First-principles data

1. Ni2Cu2Ti [I4/mmm]: PBEsol (remark: without LO-TO splitting) highest zone-center phonon frequency 269 cm⁻¹
2. ZrTe2 [P63mc]: r²SCAN+D3(BJ) (remark: without LO-TO splitting) highest zone-center phonon frequency 223 cm⁻¹